Simulation summary

With PET-MAD-S 1.6+D3(BJ) (machine-learned potential), we obtain for Cs$_2$SnCl$_4$I$_2$ in I4/mmm a bulk modulus of 14 GPa.
With PBEsol, we obtain for K2HgTiSe4 in I-42m a bulk modulus of 26 GPa.